DFT results

compound; case; theory; remark; isotropic ¹⁴N hfcc [MHz]; axial part b of the ¹⁴N hyperfine interaction (A∥ = a_iso + 2b) [MHz]
gallium(III) nitride (GaN); Ga-site In complexed with Ga-site Li, charge -1, spin 1/2, about Cs symmetry, nucleus: N with 4 Ga at 1.95 to 1.96 Å, 2.98 Å from the atom with the most spin, mean of 2 alike; r²SCAN on HSE06 geometries; in a test radical the isotropic part was over 25% off the all-electron value; 4.66; 2.77
aluminum nitride (AlN); Al-site Ge complexed with Al-site Ge, charge -1, spin 1/2, about Cs symmetry, nucleus: N with 3 Al at 1.81 to 1.93 Å and 1 Ge at 1.88 Å, 1.88 Å from the atom with the most spin; r²SCAN on HSE06 geometries; "this charge is never the stable one; in a test radical the isotropic part was over 25% off the all-electron value"; 23.9; 5.56